Calculated properties

At the MACE-MPA-0 (machine-learned potential) level, ordered Mg$_{0.4}$Zn$_{0.6}$O (Imm2) (-1% strain applied along the [100] axis) shows a volume of 12.3 Å³ per atom.

According to PBEsol, BaFe$_{2}$SnO$_{6}$ (R3) has a volume of 12.1 Å³ per atom.

At the GFN1-xTB (tight binding) level, Al$_{2}$GaP$_{3}$ (Cc) ((001) biaxial strain, ε = +1.5%) shows a volume of 22.2 Å³ per atom.

According to RPBE, LaYTi$_{2}$Se$_{6}$ (Fm$\bar{3}$m) has a volume of 24.9 Å³ per atom.

According to PBE, Ba2SrTi3O9 (Cm) (+0.5% biaxial strain in the (001) plane) has a volume of 13.1 Å³ per atom.

According to PBE, La$_{2}$CdS$_{4}$ (Fd$\bar{3}$m) has a volume of 29.2 Å³ per atom.

According to MACE-MPA-0 (machine-learned potential), Ti$_{2}$WMoSi$_{4}$ (Pmm2) ((001) biaxial strain, ε = +1.5%) (remark: doubtful: it relaxed to a cell whose proportions differ from the given one's by over 8%) has a volume of 14.5 Å³ per atom.

At the PBEsol level, ordered Hf$_{0.5}$Zr$_{0.5}$O$_{2}$ (P$\bar{4}$m2) ((001) biaxial strain, ε = -1.2%) shows a volume of 10.7 Å³ per atom.